Computed values

[PET-OMat-S (machine-learned potential)] hexagonal H₂LaNiSn in #194: mean atomic volume = 14.8 Å³ per atom
[PET-OMat-S (machine-learned potential)] monoclinic HfN₃Ti₂ in #12, +3% (001) biaxial strain: mean atomic volume = 10.8 Å³ per atom
[PET-OMAD-S (machine-learned potential)] tetragonal AgPt₆Zn in #123, under uniaxial strain of -0.5% in the [100] direction: E_strain = 0.129 meV/atom, uniaxial normal stress (compression negative) = -0.554 GPa
[HSE06@PBE] ferroelectric orthorhombic O₂Zr: theoretical VBM–CBM gap = 5.82 eV [lab value: O2Zr (phase not stated): band gap = 5.8 eV (indirect)]